{"compound": "InAl2F9", "space_group": "P321", "method": "r2SCAN", "rms atomic displacement of indium per Cartesian direction at 0 K [Å]": 0.034, "rms atomic displacement of aluminum per Cartesian direction at 0 K [Å]": 0.043, "rms atomic displacement of fluorine per Cartesian direction at 0 K [Å]": 0.062}
{"compound": "Ir5B4", "space_group": "P63/mmc, hexagonal", "method": "r2SCAN", "rms atomic displacement of iridium per Cartesian direction at 0 K [Å]": 0.027, "rms atomic displacement of boron per Cartesian direction at 0 K [Å]": 0.065}
{"compound": "Sn2SrBa3", "space_group": "Ibam, orthorhombic", "method": "r2SCAN", "rms atomic displacement of barium per Cartesian direction at 0 K [Å]": 0.049, "rms atomic displacement of strontium per Cartesian direction at 0 K [Å]": 0.048, "rms atomic displacement of tin per Cartesian direction at 0 K [Å]": 0.046}
{"compound": "Zr2BaLiF11", "space_group": "I4/m, tetragonal", "method": "r2SCAN", "rms atomic displacement of lithium per Cartesian direction at 0 K [Å]": 0.089, "rms atomic displacement of barium per Cartesian direction at 0 K [Å]": 0.040, "rms atomic displacement of zirconium per Cartesian direction at 0 K [Å]": 0.034, "rms atomic displacement of fluorine per Cartesian direction at 0 K [Å]": 0.062}
{"compound": "Cu2NiGeO4", "space_group": "P2/m", "method": "r²SCAN+U", "rms atomic displacement of copper per Cartesian direction at 0 K [Å]": 0.047, "rms atomic displacement of nickel per Cartesian direction at 0 K [Å]": 0.037, "rms atomic displacement of germanium per Cartesian direction at 0 K [Å]": 0.033, "rms atomic displacement of oxygen per Cartesian direction at 0 K [Å]": 0.050}
{"compound": "Ni2ScSi3", "space_group": "I4/mmm, tetragonal", "method": "r2SCAN", "rms atomic displacement of scandium per Cartesian direction at 0 K [Å]": 0.046, "rms atomic displacement of nickel per Cartesian direction at 0 K [Å]": 0.039, "rms atomic displacement of silicon per Cartesian direction at 0 K [Å]": 0.048}
{"compound": "UY2Sr3P6", "space_group": "C2/m, monoclinic", "method": "r²SCAN+rVV10", "rms atomic displacement of strontium per Cartesian direction at 0 K [Å]": 0.041, "rms atomic displacement of yttrium per Cartesian direction at 0 K [Å]": 0.038, "rms atomic displacement of uranium per Cartesian direction at 0 K [Å]": 0.027, "rms atomic displacement of phosphorus per Cartesian direction at 0 K [Å]": 0.050}
{"compound": "Ni2NbAl", "space_group": "Fm-3m", "method": "r2SCAN", "rms atomic displacement of nickel per Cartesian direction at 0 K [Å]": 0.054, "rms atomic displacement of niobium per Cartesian direction at 0 K [Å]": 0.036, "rms atomic displacement of aluminum per Cartesian direction at 0 K [Å]": 0.049}